DFT results

Q: What does r2SCAN meta-GGA give for SnFe2Sb2 (C2/c, #15)?
A: The per-atom electron population of the occupied Fe(3d) states is 6.8, the mean energy of the filled iron 3d states measured from the Fermi level is -2.56 eV, the per-atom electron population of the occupied Sn(5s) states is 1.6, the mean energy of the filled tin 5s states measured from the Fermi level is -7.00 eV, the per-atom electron population of the occupied Sn(5p) states is 2.6 and the mean energy of the filled tin 5p states measured from the Fermi level is -2.80 eV.

Q: What does r2SCAN meta-GGA give for ZnCuY (Pnma, #62)?
A: The per-atom electron population of the occupied Y(4d) states is 2.4, the mean energy of the filled yttrium 4d states measured from the Fermi level is -2.08 eV, the per-atom electron population of the occupied Cu(3d) states is 9.7, the mean energy of the filled copper 3d states measured from the Fermi level is -3.23 eV, the per-atom electron population of the occupied Zn(3d) states is 9.9 and the mean energy of the filled zinc 3d states measured from the Fermi level is -7.31 eV.

Task: estimate the r2SCAN meta-GGA result for AlGa4Rh (I4/mcm, #140).
Answer: per-atom electron population of the occupied Rh(4d) states 8.4, mean energy of the filled rhodium 4d states measured from the Fermi level -3.27 eV, per-atom electron population of the occupied Ga(4s) states 1.1, mean energy of the filled gallium 4s states measured from the Fermi level -6.19 eV, per-atom electron population of the occupied Ga(4p) states 2.0 and mean energy of the filled gallium 4p states measured from the Fermi level -3.81 eV

Q: What does r2SCAN meta-GGA give for Ga2PtNi3Y2 (P3m1, #156)?
A: The per-atom electron population of the occupied Y(4d) states is 2.1, the mean energy of the filled yttrium 4d states measured from the Fermi level is -2.57 eV, the per-atom electron population of the occupied Ni(3d) states is 8.9, the mean energy of the filled nickel 3d states measured from the Fermi level is -1.77 eV, the per-atom electron population of the occupied Pt(5d) states is 9.0 and the mean energy of the filled platinum 5d states measured from the Fermi level is -3.80 eV.

Q: What does r2SCAN meta-GGA give for Ca3NiAg (P21/m)?
A: The per-atom electron population of the occupied Ni(3d) states is 9.1, the mean energy of the filled nickel 3d states measured from the Fermi level is -1.67 eV, the per-atom electron population of the occupied Ag(4d) states is 9.9 and the mean energy of the filled silver 4d states measured from the Fermi level is -5.11 eV.

Q: What does r2SCAN+rVV10 give for La4IrAsS2 (P2/m)?
A: The per-atom electron population of the occupied As(4s) states is 1.4, the mean energy of the filled arsenic 4s states measured from the Fermi level is -10.41 eV, the per-atom electron population of the occupied As(4p) states is 3.7, the mean energy of the filled arsenic 4p states measured from the Fermi level is -2.40 eV, the per-atom electron population of the occupied S(3p) states is 4.6 and the mean energy of the filled sulfur 3p states measured from the Fermi level is -4.24 eV.

Q: What does r2SCAN meta-GGA give for MgCo2IrC (P4/mmm)?
A: The per-atom electron population of the occupied Co(3d) states is 7.8, the mean energy of the filled cobalt 3d states measured from the Fermi level is -2.38 eV, the per-atom electron population of the occupied Ir(5d) states is 7.9, the mean energy of the filled iridium 5d states measured from the Fermi level is -3.46 eV, the per-atom electron population of the occupied C(2p) states is 3.5 and the mean energy of the filled carbon 2p states measured from the Fermi level is -6.13 eV.

Q: What does r2SCAN meta-GGA give for MoVTa2 (P4/mmm, #123)?
A: The per-atom electron population of the occupied Ta(5d) states is 4.0, the mean energy of the filled tantalum 5d states measured from the Fermi level is -2.08 eV, the per-atom electron population of the occupied V(3d) states is 3.9, the mean energy of the filled vanadium 3d states measured from the Fermi level is -1.58 eV, the per-atom electron population of the occupied Mo(4d) states is 5.4 and the mean energy of the filled molybdenum 4d states measured from the Fermi level is -2.10 eV.

Q: What does r2SCAN meta-GGA give for Sn2Rh3 (P-3m1, #164)?
A: The per-atom electron population of the occupied Rh(4d) states is 8.5, the mean energy of the filled rhodium 4d states measured from the Fermi level is -2.28 eV, the per-atom electron population of the occupied Sn(5s) states is 1.3, the mean energy of the filled tin 5s states measured from the Fermi level is -8.25 eV, the per-atom electron population of the occupied Sn(5p) states is 2.5 and the mean energy of the filled tin 5p states measured from the Fermi level is -3.83 eV.

Q: What does r2SCAN+rVV10 give for C18H24N4O8S2 (P-1)?
A: The per-atom electron population of the occupied N(2p) states is 3.6, the N 2p-band center vs. VBM (occupied states) is -6.39 eV, the per-atom electron population of the occupied S(3p) states is 1.5 and the S 3p-band center vs. VBM (occupied states) is -6.70 eV.

Q: What does r2SCAN meta-GGA give for BaAg2In (R-3m)?
A: The per-atom electron population of the occupied In(5p) states is 3.0 and the mean energy of the filled indium 5p states measured from the Fermi level is -1.93 eV.

Task: estimate the r2SCAN meta-GGA result for MoNi12Zn3 (P4/mmm).
Answer: per-atom electron population of the occupied Mo(4d) states 5.4, mean energy of the filled molybdenum 4d states measured from the Fermi level -3.77 eV, per-atom electron population of the occupied Ni(3d) states 8.9, mean energy of the filled nickel 3d states measured from the Fermi level -2.02 eV, per-atom electron population of the occupied Zn(3d) states 10 and mean energy of the filled zinc 3d states measured from the Fermi level -7.27 eV

Task: estimate the r2SCAN+U result for Fe2GeO4 (I41/a, #88).
Answer: per-atom electron population of the occupied Fe(3d) states 6.2, Fe 3d-band center vs. VBM (occupied states) -3.57 eV, per-atom electron population of the occupied Ge(4s) states 0.6, Ge 4s-band center vs. VBM (occupied states) -9.16 eV, per-atom electron population of the occupied Ge(4p) states 1.0 and Ge 4p-band center vs. VBM (occupied states) -6.16 eV

Task: estimate the r2SCAN+rVV10 result for Li2Pb5Cl12 (C2/m).
Answer: per-atom electron population of the occupied Pb(6s) states 2.0, Pb 6s-band center vs. VBM (occupied states) -6.24 eV, per-atom electron population of the occupied Pb(6p) states 1.2, per-atom electron population of the occupied Cl(3p) states 5.5 and Cl 3p-band center vs. VBM (occupied states) -2.07 eV

Task: estimate the r2SCAN+rVV10 result for Ag2CdSnSe2S2 (C2).
Answer: per-atom electron population of the occupied Sn(5p) states 2.0, per-atom electron population of the occupied Se(4p) states 4.8, Se 4p-band center vs. VBM (occupied states) -2.76 eV, per-atom electron population of the occupied S(3p) states 4.9 and S 3p-band center vs. VBM (occupied states) -3.22 eV

Q: What does r2SCAN meta-GGA give for Hf6CuBi2 (P-62m)?
A: The per-atom electron population of the occupied Bi(6p) states is 3.6 and the mean energy of the filled bismuth 6p states measured from the Fermi level is -3.85 eV.

Q: What does r2SCAN+U give for MnGe2F6 (P21/c, #14)?
A: The per-atom electron population of the occupied F(2p) states is 5.6 and the F 2p-band center vs. VBM (occupied states) is -4.48 eV.

Task: estimate the r2SCAN meta-GGA result for Rb2PbSe2O8 (R-3m, #166).
Answer: per-atom electron population of the occupied Se(4p) states 1.4, Se 4p-band center vs. VBM (occupied states) -5.16 eV, per-atom electron population of the occupied O(2p) states 4.9 and O 2p-band center vs. VBM (occupied states) -2.15 eV

Q: What does r2SCAN meta-GGA give for Nd3Si2O8Cl (Pnma, #62)?
A: The per-atom electron population of the occupied Cl(3p) states is 5.4 and the Cl 3p-band center vs. VBM (occupied states) is -2.41 eV.

Q: What does r2SCAN meta-GGA give for Ni12B5As (Immm, #71)?
A: The per-atom electron population of the occupied As(4p) states is 3.8 and the mean energy of the filled arsenic 4p states measured from the Fermi level is -5.95 eV.

Q: What does r2SCAN meta-GGA give for Sn2Ti6C (P-3m1, #164)?
A: The per-atom electron population of the occupied C(2p) states is 3.4 and the mean energy of the filled carbon 2p states measured from the Fermi level is -3.82 eV.

Task: estimate the r2SCAN+rVV10 result for C10H12AgF4N2NbO3 (Cmme, #67).
Answer: per-atom electron population of the occupied Ag(4d) states 9.8, Ag 4d-band center vs. VBM (occupied states) -1.97 eV, per-atom electron population of the occupied Nb(4d) states 2.3, Nb 4d-band center vs. VBM (occupied states) -5.89 eV, per-atom electron population of the occupied C(2p) states 2.7 and C 2p-band center vs. VBM (occupied states) -5.49 eV

Task: estimate the r2SCAN+U result for LaFePoO6 (P-31c).
Answer: per-atom electron population of the occupied La(5d) states 1.0, La 5d-band center vs. VBM (occupied states) -2.83 eV, per-atom electron population of the occupied La(4f) states 0.2, La 4f-band center vs. VBM (occupied states) -1.82 eV, per-atom electron population of the occupied Fe(3d) states 5.6 and Fe 3d-band center vs. VBM (occupied states) -5.52 eV

Task: estimate the r2SCAN meta-GGA result for PtNbTa2 (P42/mmc, #131).
Answer: per-atom electron population of the occupied Ta(5d) states 4.0, mean energy of the filled tantalum 5d states measured from the Fermi level -2.61 eV, per-atom electron population of the occupied Nb(4d) states 4.3, mean energy of the filled niobium 4d states measured from the Fermi level -2.52 eV, per-atom electron population of the occupied Pt(5d) states 8.7 and mean energy of the filled platinum 5d states measured from the Fermi level -4.62 eV